DFT results

formula; space group; case; functional; remark; result
the reaction MoO(CH3)Cl* → MoO(CH3)* + Cl* on Mo(110); -; -; harmonic transition-state theory on rev-vdW-DF2; this method missed its lab check on barriers; "base-10 logarithm of the forward reaction rate constant in s⁻¹ at 200 °C 11.0; base-10 logarithm of the forward reaction rate constant in s⁻¹ at 300 °C 11.4; base-10 logarithm of the forward reaction rate constant in s⁻¹ at 400 °C 11.7; lg(k_rev/s⁻¹) at 300 °C, site-normalised, unit coverages 6.9"
GaF3(01-12), fivefold site; -; reaction Ga* + 3 F* + 2 HCOOH(g) → Ga vacancy + GaF(HCOO)2(g) + 2 HF(g) at a top Ga atom (originally bonded to 5 F), 2.01 nm^2 surface supercell; ωB97M-V//r2SCAN+rVV10; r2SCAN+rVV10 missed its lab check on which materials etch; overall reaction energy per atom removed 3.99 eV
chlorinated monoclinic HfO2(-111), with 2.3 terminal Cl and 6.9 bridging Cl per nm²; -; HfCl4 adsorbed, 1.31 nm² cell; r2SCAN+rVV10; "not checked against measurements; includes the strain of a crowded layer"; energy change on adsorption of the intact molecule (negative if bound) -0.54 eV
gas-phase dissociative electron attachment e⁻ + Mo(NtBu)(NH2) → Mo(NH2) + NtBu⁻; -; -; PBE0-D3(BJ)//ωB97X-D3(BJ); "not checked against measurements; a structure keeps a stray imaginary mode"; reaction threshold energy from thermochemistry at 0 K 4.32 eV
In-Ga-O in the amorphous phase (In:Ga at. ratio 2:1); -; "O atom (bonded to 2 In and 1 Ga; 3.17 Å from the defect) at an O vacancy holding one H (charge -1; as H on metal; the missing O was bonded to 2 In and 1 Ga; nearest metals In at 1.4 Å, In at 1.9 Å, Ga at 2.2 Å, In at 3.4 Å and In at 3.4 Å)"; HSE06 on r2SCAN geometries; "such values missed their lab check; a learned potential made the glass; metals trap two of the electrons, and in HSE06 such forms are almost never as stable as charge +1"; C_Q(¹⁷O) 4.80 MHz
process e⁻ + SeO2(OH)2 → SeO2(OH) + OH⁻ (dissociative attachment, gas phase); -; -; ωB97M-V//ωB97X-D3(BJ); not checked against measurements; reaction threshold energy from thermochemistry at 0 K 1.09 eV
gas-phase reaction ZrCp2(NEt2)2 → ZrCp2(NEt2) + NEt2; -; -; PBE0-D3(BJ); not checked against measurements; "bond dissociation enthalpy, ΔH_298 262.0 kJ mol⁻¹; ΔS of reaction at T = 298 K and p = 1 bar 217 J/(mol K)"
InGaZnO4 in the amorphous phase; -; "O atom (bonded to 2 In and 1 Zn; 2.89 Å from the defect) at an O vacancy holding one H (charge -1; as H on metal; the missing O was bonded to 3 In and 1 Ga; nearest metals In at 1.6 Å, In at 1.8 Å, In at 2.2 Å, Zn at 3.5 Å and Ga at 3.6 Å)"; HSE06 on r2SCAN geometries; "such values missed their lab check; a learned potential made the glass; metals trap two of the electrons, and in HSE06 such forms are almost never as stable as charge +1"; C_Q(¹⁷O) 5.32 MHz
O-transfer step from adsorbed CHCO to the Ir(211) surface, CHCO* → CHC* + O*; -; -; rev-vdW-DF2; not checked against measurements; reaction energy for separately adsorbed reactants and products -0.58 eV
reaction ZnCl(OAc)(g) + e⁻ → Zn(OAc)⁺(g) + Cl(g) + 2e⁻; -; -; PBE0-D3(BJ)//ωB97X-D3(BJ); not checked against measurements; reaction threshold energy from thermochemistry at 0 K 12.37 eV
SiO2 (amorphous, densified); -; one Ar atom, most favorable site in one cell, center to nearest glass atom 2.98 Å before insertion, shortest contact after insertion 3.06 Å for Ar–O, no thermal motion; r2SCAN+rVV10; the glass is a bond-switching model; "maximum guest harmonic frequency in the frozen-host approximation 110 cm^-1; harmonic vibrational frequency of the guest's 2nd highest mode with the glass atoms frozen 70 cm^-1; harmonic wavenumber ν̃ of the 3rd highest guest mode in a rigid glass matrix 60 cm^-1"
clean (111) surface of copper; -; "reaction iPrOH → C3H7O* + H* (by C-H scission; iPrOH = isopropanol), simulation cell cross-section 0.88 nm²"; RPBE//r2SCAN+rVV10; not checked against measurements; ΔE_rxn (separated reactants → adsorbed products, surface annealed) 1.62 eV
[La(HO2)3(H2O)3] in aqueous solution; -; "roughly tricapped trigonal prismatic, singlet, ligand bound by 3 O and 3 OH, protonated at coordinated O ×3; ligand, in any protonation state: peroxide"; ωB97M-V/SMD//B3LYP-D4 with no outer waters; -; "q_IAO(La) 1.59 e; average HO2 ligand charge (IAO) -0.65 e; ⟨q_IAO⟩ of the H₂O ligands 0.12 e; highest IAO charge on any H atom 0.424 e"
gas-phase silylation TS for SiH3N(CH3)2 + SiH4 → Si2H6 + HN(CH3)2; -; singlet reaction channel; ωB97X-D3(BJ); -; "d(Si–N) of the breaking bond 1.85 Å; order of the breaking silicon-nitrogen bond from Mayer analysis 0.76; d(H–Si) of the breaking bond 2.16 Å; order of the breaking hydrogen-silicon bond from Mayer analysis 0.40; incipient Si–Si bond length 3.08 Å; Mayer bond index of the incipient Si–Si bond 0.34"
aqueous SiH(SiH3)2-H + H2O reaction (Si-H cleavage, Si cluster model); -; 1 further explicit water, in pure water, direct path with no adduct; LC-ωPBE-D3(BJ)/SMD//B3LYP-D4; this method missed its lab check; "activation free energy at 25 °C (largest rise from the reactants or any earlier minimum) 167.8 kJ mol⁻¹; common logarithm of the transition-state theory (TST) rate per bond per second in pure water at 25 °C -16.6"
H-transfer step from adsorbed BH3 to the Ru(10-11) surface, BH3* → BH2* + H*; -; -; harmonic transition-state theory on rev-vdW-DF2; this method missed its lab check on barriers; "base-10 logarithm of the forward reaction rate constant in s⁻¹ at 200 °C 12.8; base-10 logarithm of the forward reaction rate constant in s⁻¹ at 300 °C 12.9; base-10 logarithm of the forward reaction rate constant in s⁻¹ at 400 °C 13.1; lg(k_rev/s⁻¹) at 300 °C, site-normalised, unit coverages 8.4; log10 of the reactive sticking probability at 300 °C 0.0"
dissociative (e,2e) reaction of gas-phase ScCl3(AsH3) leading to neutral ScCl2(AsH3) and the Cl⁺ ion; -; -; PBE0-D3(BJ)//ωB97X-D3(BJ); not checked against measurements; reaction threshold energy from thermochemistry at 0 K 18.17 eV
intermetallic Mg3Au; P6_3/mmc; geometry optimized at the r²SCAN level; PBEsol; -; v_F (Fermi-surface average) 9.64 ×10⁵ m/s
tetragonal-phase ZrO2 with space group P42/nmc; -; -2% biaxial strain relative to the polar phase's (111) plane, lowest-energy orientation for this phase; HSE06 on r2SCAN+rVV10 geometries; not checked against measurements; theoretical band-gap energy 5.69 eV
c-diindium trioxide; -; Ir_In, site 8a, first coordination shell 6 × O, average site–O distance 2.18 Å; HSE06; -; "nearest-neighbour Ir–O distance, charge state +3 1.93 Å; Δr(Ir) from the lattice site, q = +3 0.00 Å; nearest-neighbour Ir–O distance, charge state +2 1.92 Å; Δr(Ir) from the lattice site, q = +2 0.00 Å; nearest-neighbour Ir–O distance, charge state +1 2.00 Å; Δr(Ir) from the lattice site, q = +1 0.00 Å"
CH3CHCH2 adsorbed on Al-terminated RuAl(100); -; -; RPBE//rev-vdW-DF2; the same calculation in rev-vdW-DF2 missed its lab check; "adsorption energy E_ads (negative = bound) -0.24 eV; energy of formation from CH4(g) and H2(g) 2.79 eV"
β-trisilicon tetranitride; P6_3/m; (B_Si + C_Si) complex, charge 0, C1 symmetry, local vibrational mode: the 5th highest of 5, in a phonon gap; r2SCAN; may lie within the host's longitudinal optical band; "fraction of the mode's kinetic energy localized on the defect's B atom 0.26; modal KE fraction (N neighbour, 1.42 Å from defect C) 0.09; modal KE fraction (N neighbour, 1.34 Å from defect C) 0.08; kinetic energy fraction of the mode localized on a Si atom near the defect 0.06; modal KE fraction (N neighbour, 1.56 Å from defect B) 0.03; modal KE fraction (N neighbour, 1.44 Å from defect C) 0.03"
the gas-phase dissociative electron attachment e⁻ + ZrClI → ZrI + Cl⁻; -; -; CCSD(T)//ωB97X-D3(BJ); "not checked against measurements; a ground state's spin is unsure"; reaction threshold energy from thermochemistry at 0 K 1.90 eV
wurtzite gallium mononitride; -; Cr_Ga, total magnetic moment 3 μB for q = 0 and 4 μB for q = -1; r2SCAN; "one charge would lose its carrier to a band; such barriers missed their lab check, and real ones can be far lower"; "ΔE_b for electron capture, q = 0 (classical, from potential energy curves along the configuration coordinate) 0.38 eV; activation barrier for capture of an electron at charge 0, Marcus model 0.37 eV; Marcus barrier for hole capture in charge state -1 2.17 eV"
Si0.5Ge0.5(100)-(2×1), initially with one Cl on each dimer atom, in which 4.9 Cl per nm² have been swapped for F; -; removal of one surface atom as GeF4(g), 1.23 nm^2 surface supercell; HSE06//r2SCAN+rVV10; "not checked against measurements; a rebuilt layer, which a real surface needn't reach; an upper bound; one random arrangement of the alloy"; ΔE_removal at the most favorable site found, with any ligands drawn from the surface 5.97 eV
unimolecular gas-phase decomposition of Ir(CO)(N2) to Ir(CO) + N2; -; -; PBE0-D3(BJ)//ωB97X-D3(BJ); not checked against measurements; BDE at 0 K 1.22 eV
monocation [Co(C5H10NO2S)(H2O)3]⁺ in water solution; -; "octahedral, quartet, ligand bound by 1 amine N, 1 carboxyl O and 1 thioether S; ligand, in any protonation state: L-methioninate"; ωB97M-V/SMD//B3LYP-D4 with no outer waters; -; "E(HOMO) -8.866 eV; LUMO energy (may be a diffuse state) 0.519 eV; Gibbs energy of solvation in a continuum solvent -392.0 kJ mol⁻¹; dipole moment relative to the centre of mass 19.12 D"
nitrogen substituting for oxygen in amorphous indium zinc oxide with In:Zn = 5:1; -; average over sites; HSE06 (relaxed in HSE06); "a learned potential made the glass; not checked against measurements, and a related check on crystals missed"; effective U of the defect -0.08 eV
bare amorphous Al2O3; -; "Cl atom (in Cl3Ti; bonded to Ti, and to Al of the surface) of reacted TiCl4 (split into Cl3Ti (on Al and O) and Cl (on Al)), coverage 0.90 per nm²"; r2SCAN on r2SCAN+rVV10 geometries; "one small patch, and a learned potential made the glass; other products may be lower"; "Bader charge on Cl in the ground state -0.70 e; Bader atomic charge q(Cl) in the core-hole final state, hole charge counted 0.02 e; Bader electrons gained by the adsorbate upon core-hole creation (overestimates the charge transfer) 0.19"
interstitial H near the interface of Al2O3 on Al0.25Ga0.75N(0001); -; 2.4 Å into the amorphous Al2O3 from interface 1, the Ga face, (0001), of Al0.25Ga0.75N against Al2O3, bonded to 1 O at charge +1, bonded to 3 Al at charge -1; HISS; "one site in one model; its depth differs with its charge; the same calculation in HSE06 missed its lab check"; +1/-1 trap level above the Al0.25Ga0.75N valence band edge 3.48 eV
the aqueous cleavage of the Si-N bond of SiF3-N(SiH3)2 (a cluster model of silicon nitride) by HF; -; 3 further explicit waters, etchant at 1 mol/L, associative path; ωB97M-V/C-PCM//B3LYP-D4; "this method missed its lab check; ωB97M-V's Si-N barriers are far below those from measured etch rates"; "activation free energy at 25 °C (largest rise from the reactants or any earlier minimum) 44.6 kJ mol⁻¹; per-bond log10 TST rate (rate in s⁻¹) for 1 M etchant at T = 25 °C 5.0"
gas-phase dissociative ionization e⁻ + GaH2(NHMe) → GaH2 + NHMe⁺ (rearranged) + 2 e⁻; -; -; PBE0-D3(BJ)//ωB97X-D3(BJ); not checked against measurements; reaction threshold energy from thermochemistry at 0 K 9.64 eV